ZrMoN₂ (P-6m2, no. 187) (-0.5% biaxial strain in the (0001) plane) was studied in PET-OMAD-S (machine-learned potential), where its energy relative to the unstrained cell equals 0.678 meV/atom and its mean in-plane stress, positive in tension equals -2.067 GPa.
Within PET-OMAD-S+D3(BJ) (machine-learned potential), HgMg2SeTe2 (P3m1) (+2.4% biaxial strain in the (0001) plane, other dimensions held) is found to have an energy relative to the unstrained cell of 10.20 meV/atom and a mean in-plane stress, positive in tension of 2.151 GPa.
Within MACE-MPA-0 (machine-learned potential), ordered Sn₀.₁Si₀.₄Ge₀.₅ (R3m, no. 160) (-3% biaxial strain in the (0001) plane, other dimensions held) is found to have an energy relative to the unstrained cell of 23.06 meV/atom and a mean in-plane stress, positive in tension of -5.747 GPa.
ordered GaP₀.₂₅As₀.₂₅Sb₀.₅ (P1, no. 1) (+0.75% uniaxial strain along [100]) was studied in DFT (PBE), where its energy relative to the unstrained cell equals 0.370 meV/atom and its uniaxial stress, positive in tension equals 0.672 GPa.
Within DFT (PBE), beta-GaAlO3 (C2/m) (+3.6% biaxial strain in the (010) plane, other dimensions held) is found to have an energy relative to the unstrained cell of 31.16 meV/atom and a mean in-plane stress, positive in tension of 12.28 GPa.
AuCu3-type lanthanum tristannide (+2.25% uniaxial strain along [001]) was studied in DFT (r2SCAN), where its energy relative to the unstrained cell equals 1.716 meV/atom and its uniaxial stress, positive in tension equals 0.926 GPa.
Within PET-OMat-S+D3(BJ) (machine-learned potential), a two-dimensional crystal of Hf₂TiS₃Se₃ (+1% biaxial strain in its plane) is found to have an energy relative to the unstrained cell of 1.943 meV/atom and a mean in-plane stress, positive in tension of 0.825 N/m.
Within DFT (PBE), Hg₂AsF (P-6m2, no. 187) (-1.5% biaxial strain in the (0001) plane) (remark: doubtful) is found to have an energy relative to the unstrained cell of 3.715 meV/atom.
ordered Mg₀.₆Zn₀.₄O (R-3m, no. 166) (+3.38% shear strain between [1-100] and [11-20]) was studied in DFT (PBEsol), where its energy relative to the unstrained cell equals 3.542 meV/atom and its shear stress equals 3.561 GPa.
Within PET-OMat-S (machine-learned potential), Li₂TaAsO₆ (R3, no. 146) (+2.4% biaxial strain in the (0001) plane, other dimensions held) is found to have an energy relative to the unstrained cell of 10.85 meV/atom and a mean in-plane stress, positive in tension of 7.053 GPa.
Within PET-OMAD-S (machine-learned potential), ordered WGe₀.₂Si₁.₈ (Imm2, no. 44) (-1.2% uniaxial strain along [010]) is found to have an energy relative to the unstrained cell of 2.061 meV/atom and a uniaxial stress, positive in tension of -4.097 GPa.
Within MACE-MPA-0 (machine-learned potential), Ni₂CuSn (Ama2, no. 40) (+1% biaxial strain in the (001) plane) is found to have an energy relative to the unstrained cell of 1.963 meV/atom and a mean in-plane stress, positive in tension of 2.343 GPa.
Within DFT-LDA, GaAlSb2 (P-4m2) (+3% uniaxial strain along [110]) is found to have an energy relative to the unstrained cell of 5.020 meV/atom and a uniaxial stress, positive in tension of 1.955 GPa.
Bi₂Se (I4₁/amd, no. 141) (+1.5% uniaxial strain along [001], other dimensions held) was studied in GFN1-xTB (tight binding), where its energy relative to the unstrained cell equals 3.030 meV/atom and its uniaxial stress, positive in tension equals 2.002 GPa.
ordered ScGa₀.₅Al₀.₅O₃ (Cm, no. 8) (-1% uniaxial strain along [010]) was studied in r2SCAN+D3(BJ)-ATM, where its energy relative to the unstrained cell equals 1.049 meV/atom and its uniaxial stress, positive in tension equals -3.101 GPa.
Within DFT (PBE), Pb₂SnTiO₆ (Pmm2, no. 25) (+6.75% shear strain between [100] and [010]) is found to have an energy relative to the unstrained cell of 16.43 meV/atom and a shear stress of 5.245 GPa.
RuCo (R-3m) (+5.4% shear strain between [11-20] and [1-100]) was studied in SevenNet-l3i5 (machine-learned potential) (remark: not the ground state), where its energy relative to the unstrained cell equals 10.93 meV/atom and its shear stress equals 5.153 GPa.
Within DFT (PBEsol), MgZnSnO4 (Imma) (+1% biaxial strain in the (001) plane) is found to have an energy relative to the unstrained cell of 1.158 meV/atom and a mean in-plane stress, positive in tension of 1.693 GPa.
InSb (Pmmn) (-3% uniaxial strain along [010]) was studied in PET-OMAD-S (machine-learned potential) (remark: doubtful), where its energy relative to the unstrained cell equals 4.072 meV/atom and its uniaxial stress, positive in tension equals -0.013 GPa.
Within DFT (PBE), Mg₂HfSiO₆ (R3, no. 146) (-1.2% uniaxial strain along [0001]) is found to have an energy relative to the unstrained cell of 1.102 meV/atom and a uniaxial stress, positive in tension of -2.538 GPa.
W4SeS7 (Cm) (-2.4% biaxial strain in the (100) plane) was studied in GFN1-xTB (tight binding), where its energy relative to the unstrained cell equals 15.18 meV/atom and its mean in-plane stress, positive in tension equals -6.149 GPa.
Within PET-OMat-S+D3(BJ) (machine-learned potential), WMoS4 (P-6m2) (+2% biaxial strain in the (0001) plane, other dimensions held) is found to have an energy relative to the unstrained cell of 11.67 meV/atom and a mean in-plane stress, positive in tension of 5.153 GPa.
Within DFT (PBEsol), Ga₂BAs₃ (P3m1, no. 156) (+2% biaxial strain in the (0001) plane, other dimensions held) is found to have an energy relative to the unstrained cell of 9.178 meV/atom and a mean in-plane stress, positive in tension of 3.568 GPa.
dibismuth tritelluride (Bi₂Te₃) (R-3m, no. 166) (-2.25% biaxial strain in the (0001) plane, other dimensions held) was studied in PET-OMAD-S+D3(BJ) (machine-learned potential), where its energy relative to the unstrained cell equals 9.526 meV/atom and its mean in-plane stress, positive in tension equals -2.302 GPa.